DFT results

* H₂O on the clean SrO-terminated tetragonal SrTiO₃(001) surface, molecularly adsorbed at 0.83 per nm²: r²SCAN+rVV10 (remark: the real surface's reconstruction is left out; at best metastable, as a reacted form is lower in r2SCAN+rVV10) minimum O-Sr distance between adsorbate O and surface Sr 2.71 Å, minimum H-Sr distance between adsorbate H and surface Sr 2.54 Å, shortest H···acceptor distance in an O-H···O hydrogen bond from the adsorbate 1.59 Å, largest O-H bond length change upon adsorption 0.062 Å